Calculated properties

r²SCAN run on LaRuGa6 in P4/mmm finished: bulk modulus = 92 GPa
HSE run on Sr3CaBr6Cl2 in C2/m finished: calculated least direct gap = 5.79 eV, calculated band gap with spin-orbit coupling = 5.71 eV
r²SCAN run on V2ZnN in P63/mmc finished: shear modulus = 117 GPa, Young's modulus = 285 GPa, Poisson ratio = 0.22, density = 6.49 g/cm³, hydrostatic bulk modulus = 170 GPa, universal anisotropy index = 0.11
r²SCAN run on Y2CuPdO6 in P21/c finished: magnetic moment = 0.10 μB per atom
r²SCAN run on Cr2PrSi2C in P4/mmm finished: net moment without 4f moments = 0.00 μB per formula unit
r2SCAN+rVV10 run on Mg(H2PO2)2·6H2O in P4_2/nmc finished: energy above hull = 34 meV/atom, cohesive energy = 3.83 eV/atom, density = 1.65 g/cm³; vs lab value: Mg(H2PO2)2(H2O)6 (phase not stated): density 1.59 g/cm³ (285.65 K)
r2SCAN+rVV10 run on rubidium gold chloride (Rb3AuCl6) in P2_1/c finished: energy above hull = 19 meV/atom, cohesive energy = 3.02 eV/atom, density = 3.69 g/cm³, formation energy with spin-orbit coupling = -1.609 eV/atom
r²SCAN run on Hf4N3 in R3m finished: magnetic moment = 0.10 μB per atom
r²SCAN run on K2W2O7 in P21/c finished: electron density of states mass = 4.2 m_e, effective density of conduction states at 300 K = 2.2e+20 per cm³, distance to the next conduction band = 0.00 eV, hole mass = 2.8 m_e, hole density of states mass = 10 m_e, effective density of valence states at 300 K = 8.3e+20 per cm³
r2SCAN+U+rVV10 shifted to the HSE06 gap run on titanium niobium iodide (TiNbI6) in C2/m finished: refractive index at 589 nm (along c) = 1.47, refractive index at 589 nm (along a) = 2.44, refractive index at 589 nm (along b) = 2.46
r²SCAN run on cesium silver copper fluoride (Cs2AgCuF6) in I4/mmm finished: electron effective mass = 1.50 electron masses
r2SCAN+rVV10 run on cobalt palladium selenide (CoPd2Se6) in C2/m finished: nearest neighbours (Co–Se) = 2.36 Å, nearest neighbours (Pd–Se) = 2.48 Å
r²SCAN run on Na4BrO12Cl3 in R3 finished: hole mass (in the ab plane) = 9.0 m_e, hole mass (along c) = 13 m_e
r²SCAN run on intermetallic MnIr6In5 in Cmmm finished: site moments (Mn) = 4.06 μB
r2SCAN + spin-orbit coupling run on LiGeF3 in R-3 finished: valence spin splitting = 0.00 meV, valence spin splitting coefficient α = 0.00 eV Å, conduction spin splitting = 0.00 meV, conduction spin splitting coefficient α = 0.00 eV Å
r2SCAN+U run on Cs2Np2(PO4)F7 in P21/c finished: electrons per atom (filled shells, P 3p) = 1.0, band centre from the valence band top (filled shells, P 3p) = -5.26 eV, electrons per atom (filled shells, O 2p) = 4.9, band centre from the valence band top (filled shells, O 2p) = -2.91 eV, electrons per atom (filled shells, F 2p) = 5.5, band centre from the valence band top (filled shells, F 2p) = -3.58 eV
r²SCAN run on zinc manganese chromium sulfide (ZnMn3Cr8S16) in R3m finished: magnetisation = 0.43 T
r²SCAN run on Yb2Cu(BO3)2 in C2/m finished: plasma frequency = 0.55 eV, rms Fermi velocity = 0.28 ×10⁵ m/s, resistivity times mean free path = 60.0 ×10⁻¹⁶ Ω m², lowest plasma frequency = 0.31 eV, highest plasma frequency = 0.79 eV, resistivity times mean free path along best axis = 36.1 ×10⁻¹⁶ Ω m²
r2SCAN+U run on thallium manganese indium fluoride (TlMnInF6) in P-31c finished: hole mass (in the ab plane) = 5.1 m_e, hole mass (along c) = 6.3 m_e
r²SCAN run on calcium gallium germanide (Ca3Ga2Ge3) in Cmcm finished: colour CIELAB (L*) = 73, colour CIELAB (a*) = -1, colour CIELAB (b*) = -1, colour CIELAB (C*) = 2
r²SCAN run on ZrIrSn in P-62c finished: states at the Fermi level = 0.42 per eV per atom
r²SCAN run on Pd6Mg2BP in P-1 finished: colour CIELAB (L*) = 77, colour CIELAB (a*) = 0.00, colour CIELAB (b*) = 2, colour CIELAB (C*) = 2
HSE run on vanadium fluoride (VF4) in I4/mmm finished: sizes of the largest moments within atomic spheres (V) = 0.76 μB
HSE run on BaPdCl5 in Immm finished: calculated band gap = 1.07 eV